Calculated properties

Q: What does QSGW give for Sn2GeSiO8 (P2/m)?
A: The theoretical band gap is 4.94 eV.

Q: What does DFT-HSE06 give for an Ag<sub>Pt</sub> center in Pt<sub>4</sub>ThGe<sub>12</sub> (#204) (substitution level 1/8)?
A: The substitution energy is 2.35 eV.

Task: estimate the DFT-HSE06 result for a Vac<sub>Ni</sub><sup>0</sup> center (site 1 of 4) in Ni<sub>9</sub>MoTi<sub>2</sub> (#123) (cell size N<sub>atoms</sub> = 48).
Answer: density of states within about 0.4 eV of the Fermi level 0.583 states/eV per atom

Q: What does DFT-PBEsol give for Pd substituting for Pt in Ir3Pt (C2/m) (1 in 9)?
A: The substitution energy is -0.02 eV.

Task: estimate the DFT-HSE06 result for RhSbSe (#198).
Answer: theoretical widest gap near the Fermi level 1.186 eV and theoretical gap between filled and empty levels 1.186 eV

Q: What does rev-vdW-DF2 give for Re<sub>2</sub>Mo<sub>3</sub>S<sub>10</sub> (#8)?
A: The density of states within about 0.4 eV of the Fermi level is 0.377 states/eV per atom.

Q: What does DFT-HSE06 give for the (110) surface of Cd2Mn3O8 (C2/m) (15.1 Å film) (remark: not the ground state)?
A: The theoretical band gap is 2.65 eV.

Q: What does DFT-PBEsol give for a film with its surfaces parallel to the (110) planes of Al<sub>2</sub>Ru<sub>3</sub>W (thickness ≈ 8 Å, indexed as {110} in the underlying cubic cell, Cu substituted for the outermost Al)?
A: The mean distance to the nearest neighbour is 2.530 Å, the height between the outermost atoms is 6.486 Å and the distance from a replaced site to the nearest atom of the rest of the film is 2.584 Å.